First-principles data

With DFT-r2SCAN, we obtain for LaIrSn(20-21) surface (P-62m) a surface formation energy of 1.1 J/m^2. With DFT-r2SCAN, we obtain for epsilon-dititanium nitride(101) surface (P42/mnm) a surface formation energy of 2.8 J/m^2. Calculations on K6MgCl8 (Fm-3m) with DFT-r2SCAN yield a shear elastic modulus of 11 GPa and a Young's modulus E of 27 GPa. With DFT-r2SCAN, we obtain for Sr2Cu6P5 (I4/mmm) a formation enthalpy of -0.5 eV/atom. Calculations on MgBe2H6 (Ibam) with DFT-HSE06 yield a calculated energy band gap of 6.2 eV. With G₀W₀@r2SCAN (with r2SCAN's spin-orbit coupling added), we obtain for monoclinic lithium zirconium oxide a calculated smallest direct gap from G0W0 with spin-orbit coupling of 6.39 eV and a calculated energy difference between the lowest direct and fundamental quasiparticle gaps (G₀W₀ including spin–orbit coupling) of 0.00 eV. Calculations on ScGaO3 (C2/m) with DFT-r2SCAN yield a bulk modulus B of 161 GPa. With DFT-r2SCAN, we obtain for Sc5O7 (P-1) a magnetic moment of 0.0 μB/atom.